{"compound": "Au2 Dy5 Sb1", "space_group": "I4/mcm, tetragonal", "method": "r²SCAN", "cell volume per atom [Å³/atom]": 26.1}
{"compound": "O6 Si2 W1", "space_group": "C2/c, monoclinic", "method": "r²SCAN+U", "electron effective mass m_e* along the c direction [m₀]": 7.8, "m_e* along b [m₀]": 15}
{"compound": "Br8 Ca3 Pu1", "space_group": "R-3m, rhombohedral", "method": "r²SCAN+rVV10", "minimum calcium–bromine bond distance d_min [Å]": 2.89, "minimum plutonium–bromine bond distance d_min [Å]": 3.00}
{"compound": "Cd1 Cu1 F6 Tl2", "space_group": "I4/mmm, tetragonal", "method": "r²SCAN+U", "energy above the convex hull [meV/atom]": 5, "ρ [g/cm³]": 7.49, "spin-orbit-corrected formation energy per atom [eV atom⁻¹]": -2.061}
{"compound": "Al2 Tb1", "space_group": "Fd-3m, cubic", "method": "r²SCAN", "CIELAB lightness": 83, "CIELAB a*": -2, "CIE b*": 6, "CIE 1976 a,b chroma": 6}
{"compound": "Cd3 In2 S6", "space_group": "R3, rhombohedral", "method": "r²SCAN+rVV10", "energy above the convex hull [meV/atom]": 60, "cohesive energy [eV atom⁻¹]": 3.27, "ρ [g/cm³]": 4.46}
{"compound": "Ge1 Pd4 Sr2 Zn3", "space_group": "P-4m2, tetragonal", "method": "r²SCAN", "plasma energy ħω_p [eV]": 4.13, "root-mean-square Fermi velocity [×10⁵ m/s]": 5.04, "product of electrical resistivity ρ and carrier mean free path λ [×10⁻¹⁶ Ω m²]": 16.4, "minimum unscreened plasma frequency [eV]": 2.75, "highest plasma frequency ω_p in any direction [eV]": 4.67, "ρλ product along the best axis [×10⁻¹⁶ Ω m²]": 12.9}
{"compound": "AgRhS2", "space_group": "P21/m", "method": "r²SCAN", "mean atoms-in-molecules (AIM) charge on Ag [e]": 0.31, "mean atoms-in-molecules (AIM) charge on Rh [e]": 0.64, "mean atoms-in-molecules (AIM) charge on S [e]": -0.48}